Simulation summary

compound, case, theory, remark, segregation energy from its most stable site in bulk Ir (negative if bound) [eV]
Th diffusion along the coincidence interface of Ir(111) with Ti-terminated TiN(111), "matched at 16:13 surface cells, rotated by 13.9°, TiN strained by 0.8% and 0.8%", r²SCAN, this method missed its lab check; an idealized interface, -0.70
fluorine diffusing along a symmetric Σ3 (112)[1-10] tilt boundary in FCC iridium, -, GGA-PBEsol, the same calculation in r2SCAN missed its lab check, -1.34